Simulation summary

gas-phase dissociative electron attachment e⁻ + Y(NH2)(OEt)2 → Y(NH2)(OEt) + OEt⁻ by CCSD(T)//ωB97X-D3(BJ) (remark: not checked against measurements) → thermodynamic energy threshold E_thr at 0 K 3.25 eV